formula, system, theory, remark, result
reaction Rh(cyclo[CCH2CH2CHCHCH2CH2CH])(acac)* → Rh(acac)* + cyclo[CCH2CH2CHCHCH2CH2CH]* on Rh(211), acac: acetylacetonate, rev-vdW-DF2, this method puts whole depositions too far uphill, reaction energy (each species adsorbed separately) -0.37 eV
CH3C(CH3)O(ads) → CH3CCH3(ads) + O(ads) on the W(110) surface, -, r²SCAN+rVV10//rev-vdW-DF2, not checked against measurements, reaction energy (each species adsorbed separately) -1.50 eV
CH2C(O)CHC(CH)O* + O* → CH2C(O)CHC(C)O* + OH* on Co(0001), -, optB88-vdW//rev-vdW-DF2, not checked against measurements, reaction energy (each species adsorbed separately) 0.41 eV
"2×1-reconstructed Si0.5Ge0.5(100) surface, one F per dimer atom", "etch step (*Ge)SiF3 + F2(g) → *GeF + SiF4(g) (F2 breaking the last Si-Ge back bond; once the site has reacted with 2 F2), at a site where one Si atom starts bonded to F at 1.56, F at 1.59, F at 1.59, Ge at 2.36 Å, 1.22 nm² cell", HSE06-D3(BJ)//r²SCAN+rVV10, not checked against measurements; one random arrangement of the alloy, reaction energy (from the separated reactants to the separated products) -6.68 eV